DFT results

crystal & space group & method & result & experiment \\
\hline
CrW$_3$N$_6$ & C2/m & r2SCAN & volumetric mass density 11.64 g/cm^3; energy relative to competing phases 31 meV/atom; E$_{coh}$ per atom 6.18 eV per atom & - \\
CoCl$_2$ & Pbca & PBE & volumetric mass density 3.11 g/cm^3; E$_{coh}$ per atom 3.16 eV per atom & CoCl2 (R-3m): cohesive energy = 3.47 eV per atom; CoCl2 (hexagonal, R-3m): density = 3.36 g/cm³ (298 K) \\
matlockite-type BaBrF & - & r²SCAN+rVV10 & volumetric mass density 5.24 g/cm^3; energy relative to competing phases -70 meV/atom; E$_{coh}$ per atom 5.01 eV per atom & density = 4.96 g/cm³ (291 K) \\
Sr$_3$Os$_2$Tc$_2$O$_{12}$ & R32 & r²SCAN+rVV10 & volumetric mass density 7.26 g/cm^3; energy relative to competing phases 39 meV/atom; E$_{coh}$ per atom 5.80 eV per atom & - \\